{"compound": "hydroxylated w-ZnO(0001) with a bridging OH coverage of 5.6 nm⁻²", "system": "surface Zn atom (bonded to 4 O; 1.3 Å below the adsorbate-free surface's top heavy atom; Zn-O 1.93 to 2.02 Å) beside reacted SiH4 (split into SiH3 (on O) and H (on Zn)), adsorbate coverage of 0.92 per nm²", "method": "r2SCAN on r2SCAN+rVV10 geometries", "remark": "the slab has an unscreened polarization field; other products may be lower", "atoms-in-molecules (AIM) charge on Zn in the ground state [e]": 1.30, "QTAIM charge of Zn in the presence of the core hole, including the hole's charge [e]": 1.89}